Computed values

r2SCAN gives CsMnVSe4 (I-4) a magnetization M of 0.00 μB per atom.